First-principles data

With B3LYP-D4/C-PCM, we obtain for the fifth transition state in the aqueous cleavage of the Si-N bond of Si(NH2)(OH)2-NH2 (a cluster model of silicon nitride) by HF with H3O⁺ (3 further explicit waters, etchant at 1 mol/L, its parts already together, associative path; at this point: Si-N breaks and H transfer) a Si–N distance to the leaving group of 2.934 Å and a modulus of the imaginary frequency ωi of 147 cm^-1.
With B3LYP-D4/C-PCM, we obtain for the second intermediate in the aqueous cleavage of the Si-N bond of Si(NH2)2(OH)-NHSiH3 (a cluster model of silicon nitride) by water (helped by ethylenediamine) (3 further explicit waters, etchant at 1 mol/L, associative path; at this point: adduct) a Si–N distance to the leaving group of 1.743 Å.
With B3LYP-D4/C-PCM, we obtain for the first transition state in the aqueous cleavage of the Si-N bond of Si(NHSiH3)2F-NHSiH3 (a cluster model of silicon nitride) by water (helped by ethylenediamine) (3 further explicit waters, etchant at 1 mol/L, associative path; at this point: Si-O forms) a Si–N distance to the leaving group of 1.716 Å, a modulus of the imaginary frequency ωi of 87 cm^-1, a forming Si–O bond distance of 2.482 Å and a forming bond–leaving group bond angle of 83 °.
With B3LYP-D4/C-PCM, we obtain for the fourth transition state in the aqueous cleavage of the Si-N bond of SiF-NH at a corner of the cage Si4(NH)6, whose other corners bear H (a cluster model of silicon nitride) by water (helped by H3PO4) (3 further explicit waters, etchant at 1 mol/L, associative path; at this point: Si-N breaks) a Si–N distance to the leaving group of 2.479 Å and a modulus of the imaginary frequency ωi of 151 cm^-1.